formula, symmetry, case, functional, ΔE vs. the undeformed cell [meV/atom], ⟨σ_∥⟩ (tension positive) [GPa]
ordered Mg0.75Zn0.25O, Pm-3m, "+1.6% biaxial strain in the (001) plane, other dimensions held", PBE, 4.961, 5.229